Simulation summary

| Crystal | Space group | Case | Functional | Remark | Result |
|---|---|---|---|---|---|
| thermal ALD of CuAl2 on Al-terminated θ-CuAl2(001) from [CuI]3, then Al(CH3)3 | - | doses: 10 Pa for 2 s then 100 Pa for 10 s, with 5 s purges | a mean-field microkinetic model on optB88-vdW//rev-vdW-DF2 (worse than guessing on published processes) | this model missed its lab check; growth from the precursor alone may be false; saturation is unsure, as dense layers rebuild the surface; unlimited, CVD-like growth from an endless supply of gas, off the film's composition, with solid C favoured | net Al growth per cycle (200 °C) 0.00 atoms/nm²; net Cu growth per cycle (200 °C) 0.65 atoms/nm²; net Al growth per cycle (300 °C) 1.2 atoms/nm²; net Cu growth per cycle (300 °C) 11 atoms/nm² |
| niobium sulfide NbS | #187 | (10-11) surface orientation, in-plane transport direction orthogonal to [-12-10], no grain boundaries, purely diffuse surface scattering | r2SCAN + a Boltzmann size-effect model | not checked against measurements; its bulk resistivity comes from a calculation that missed its lab check | square-wire resistivity at 295 K (5 nm wide) 31.7 μΩ cm; square-wire resistivity at 295 K (10 nm wide) 24.2 μΩ cm; square-wire resistivity at 295 K (20 nm wide) 20.5 μΩ cm |